DFT results

We ran PBEsol (partly with r2SCAN force constants) + T-matrix and Boltzmann transport on a B-on-Si substitution in 3C-silicon carbide (F-43m, #216) (defect charge -1, concentration 1e20 cm⁻³, carrier-phonon scattering not included) (remark: the same calculation in r2SCAN missed its lab check on dopants that give free carriers; the defect's scattering is probably a little low) and found that its lattice contribution to the thermal conductivity at 200 K is 689 W m⁻¹ K⁻¹, its lattice contribution to the thermal conductivity at 400 K is 274 W m⁻¹ K⁻¹ and its lattice contribution to the thermal conductivity at 600 K is 173 W m⁻¹ K⁻¹.